| crystal | case | method | remark | result |
|---|---|---|---|---|
| amorphous InGaZnO4 with 6.9 OH groups/nm² | surface O atom (bonded to H and Ga, and to W of the adsorbate; donating an H bond to O; 1.4 Å below the adsorbate-free surface's top heavy atom) beside the adsorbed product of the step O-W(NtBu)2(NMe2)* + H2O → O-W(NtBu)2(OH)* + HNMe2 (earlier: W(NtBu)2(NMe2)2 binds at O-H and loses NMe2 as HNMe2), coverage 0.86 × 10¹⁴ cm⁻² | PBEsol ΔSCF on r2SCAN+rVV10 geometries | its lab check passed, but had no case like this; one small patch, and a learned potential made the glass; the surface is metastable, as it has a lower form; the product may have lower forms | core-level O 1s binding energy (from the vacuum level of the adsorbate-free surface, calibrated to one measured line) 535.81 eV; core-level O 1s binding-energy shift (relative to the substrate's own line) 1.17 eV |
| (2×1) Ge(100) with one bromine atom chemisorbed on each atom of the surface dimers | etch step (*Ge)2(*GeBr)GeBr + NH3(g) → (*Ge)2(*GeBr)Ge(NH2) + HBr(g) (NH3 replacing Br), supercell cross-section 1.28 nm² | HSE06-D3(BJ)//r2SCAN+rVV10 | r2SCAN+rVV10 missed its lab check on barriers; a higher saddle may lie on the way; no saddle was found | activation barrier (from the adsorbed state) 1.10 eV; overall barrier (largest rise from any state to a later one, desorption included) 1.10 eV |
| Ga-Zn-O in the amorphous phase (Ga:Zn at. ratio 5:1) | O atom (bonded to 3 Ga; 2.87 Å from the defect) at an O vacancy holding one H (charge +1; as H on metal; the missing O was bonded to 3 Ga; nearest metals Ga at 1.6 Å, Ga at 2.0 Å, Ga at 3.0 Å, Ga at 3.1 Å and Zn at 3.3 Å) | HSE06 on r2SCAN geometries | such values missed their lab check; a learned potential made the glass; includes a lasting rearrangement of the glass | quadrupole coupling C_Q of ¹⁷O 6.13 MHz |
| the reaction Al(N(CH3)2)Cl2* → Al(N(CH3)2)Cl* + Cl* on Al/Cu-terminated θ-CuAl2(101) | - | harmonic transition-state theory on optB88-vdW//rev-vdW-DF2 | the same calculation in rev-vdW-DF2 missed its lab check on barriers | log10 of the forward rate constant in s⁻¹ (200 °C) 7.7; log10 of the forward rate constant in s⁻¹ (300 °C) 8.6; log10 of the forward rate constant in s⁻¹ (400 °C) 9.2; log10 of the backward rate constant in s⁻¹ (300 °C, per site at unit coverages) 10.6; log10 of the reaction probability per collision from the gas (300 °C) 0.0 |
| Ir(CH2CCH2)(CO)3* → Ir(CO)3* + CH2CCH2* on CH3C-precovered Ir(111) (6.2 CH3C/nm²) | cell cross-section 1.61 nm^2 | optB88-vdW//rev-vdW-DF2 | the same calculation in rev-vdW-DF2 missed its lab check on clean surfaces' barriers; an adsorbed state may be short-lived | activation barrier from the adsorbed reactant 0.25 eV |
| gas-phase conversion of Sn(NH2)Cl to Sn(NH2)2 via protonolysis by NH3 with release of HCl | - | collision-limit rate theory on PW6B95-D3(BJ)//ωB97X-D3(BJ) | the same calculation in ωB97M-V missed its lab check on rates; no saddle was found, and the real rate may be far lower | log10 of an upper bound on the rate constant in cm³ molecule⁻¹ s⁻¹ (100 °C, high-pressure limit) -24.6; log10 of an upper bound on the rate constant in cm³ molecule⁻¹ s⁻¹ (200 °C, high-pressure limit) -21.3; log10 of an upper bound on the rate constant in cm³ molecule⁻¹ s⁻¹ (300 °C, high-pressure limit) -19.2; log10 of an upper bound on the rate constant in cm³ molecule⁻¹ s⁻¹ (400 °C, high-pressure limit) -17.7 |
| SiH2I2(ads) → SiH2I(ads) + I(ads) on Si-terminated CoSi2(111), CO-precovered at 3.6 nm⁻² | cell cross-section 1.12 nm^2 | RPBE//rev-vdW-DF2 | any barrier to entering the layer is left out | energy of the transition state relative to the gas-phase reactant 0.87 eV |
| O-site N with added H close to the a-Al2O3/a-InGaZn4O7 interface | 0.3 Å into the a-Al2O3 from interface 1 | DFT-HSE06 | one site in one model | net spin moment (charge state +4) 0.00 μB |